Calculated properties

At the r²SCAN+U level, NiFeGaO$_{4}$ (space group P4$_{1}$22) shows a CBM effective mass of 7.40 mₑ. At the r²SCAN+rVV10 level, Sc$_{7}$CBr$_{12}$ (space group R3) shows a CBM effective mass of 10.00 mₑ. According to r²SCAN+U, Cs$_{2}$MgVF$_{6}$ (space group Fm$\bar{3}$m) has a CBM effective mass of 2.80 mₑ. According to r²SCAN, Sm$_{2}$ThS$_{5}$ (space group Pnma) has a CBM effective mass of 0.75 mₑ. At the r²SCAN level, KTlBe2F8 (space group C2/m) shows a CBM effective mass of 1.60 mₑ. At the r²SCAN level, Gd$_{3}$In$_{5}$O$_{12}$ (space group Ia$\bar{3}$d) shows a CBM effective mass of 0.30 mₑ. At the r²SCAN+U level, Ag6NiF8 (space group R-3) shows a CBM effective mass of 0.51 mₑ. At the r²SCAN+rVV10 level, C₁₁H₈AgN₃O₃S (space group P1̄) shows a CBM effective mass of 14.00 mₑ. According to r²SCAN, Li$_{3}$CrH$_{2}$O$_{2}$ (space group Cmmm) has a CBM effective mass of 2.10 mₑ. According to r²SCAN+rVV10, Sr3SbAs (space group P21/c) has a CBM effective mass of 0.26 mₑ. At the r²SCAN+U+rVV10 level, CsHg$_{2}$MnBr$_{8}$ (space group P$\bar{1}$) shows a CBM effective mass of 2.20 mₑ. At the r²SCAN+U level, AcCo$_{2}$PaO$_{6}$ (space group R$\bar{3}$) shows a CBM effective mass of 5.00 mₑ. At the r²SCAN level, LiCa$_{4}$F$_{10}$ (space group C2/m) shows a CBM effective mass of 10.00 mₑ. At the r²SCAN level, Li2PrTbO2Se2 (space group P4mm) shows a CBM effective mass of 0.95 mₑ. According to r²SCAN+rVV10, Ag$_{3}$HBr$_{4}$ (space group P2$_{1}$) has a CBM effective mass of 0.30 mₑ. At the r²SCAN+U level, LiMnAlO$_{4}$ (space group Imma) shows a CBM effective mass of 1.60 mₑ.